Simulation summary

Within DFT (r2SCAN), TlCaZrF₇ (Cmcm) is found to have an effective mass of electrons of 1.30 mₑ.